Q: What does r²SCAN+rVV10 give for a single Rh adatom on α-cristobalite SiO2(101) with 4.9 NH2 per nm² (unreacted with the surface) (remark: this method missed its lab check; the surface is metastable, as it has a lower form)?
A: The atomic binding energy to the surface, referenced to the atom in vacuum (positive if bound) is 2.23 eV.